DFT results

SevenNet-0+D3(BJ) (machine-learned potential) predicts that Li8PbO6 (R-3, #148) (+1.6% uniaxial strain along [0001], other dimensions held) has an E(ε) − E(0) of 0.997 meV per atom and a uniaxial stress σ (positive in tension) of 2.210 GPa. PET-OMat-S (machine-learned potential) gives T2-MgAl2C2 (P-3m1) (-1.6% biaxial strain in the (11-20) plane) an E(ε) − E(0) of 5.699 meV per atom and an average in-plane stress (tensile positive) of -5.022 GPa. DFT (PBEsol) gives In3GaN4 (Pm, #6) (+1% uniaxial strain along [010]) an E(ε) − E(0) of 0.722 meV per atom and a uniaxial stress σ (positive in tension) of 1.631 GPa. DFT (PBE) gives thiospinel CuIr2S4 (Fd-3m) (-3% biaxial strain in the (001) plane) an E(ε) − E(0) of 18.18 meV per atom and an average in-plane stress (tensile positive) of -5.608 GPa.